Calculated properties

Calculations on Hf2TaC2N (#166) with DFT (r2SCAN) yield a theoretical band gap of 0.00 eV.